DFT results

With r2SCAN, we obtain for LuThFe4 (F-43m) a net magnetic moment of 1.27 μB per atom.
With r2SCAN, we obtain for magnesium indium selenide (MgIn$_2$Se$_4$) (C2/m, monoclinic) a net magnetic moment of 0.00 μB per atom.
With PBE, we obtain for KLuHf$_2$O$_6$ (P$\bar{3}$m1, trigonal) a net magnetic moment of 0.00 μB per atom.
Calculations on KMgP (P4/nmm) with LAK yield a net magnetic moment of 0.00 μB per atom.